(110) Au1 B2 Zr2 surface in Cmmm, 6.1 Å film by DFT-r2SCAN → work function 3.16 eV